First-principles data

| compound | case | theory | remark | energy relative to the bulk rutile (P42/mnm) phase [meV per cation] | energy of the crystal that it was cut from relative to the bulk rutile (P42/mnm) phase [meV per cation] |
|---|---|---|---|---|---|
| a free-standing (101) film of 5 cation layers cut from anatase (I41/amd) TiO2 | bare | r²SCAN+rVV10 | not checked against measurements; these methods wrongly put other TiO2 phases below rutile | 201.9 | -4.3 |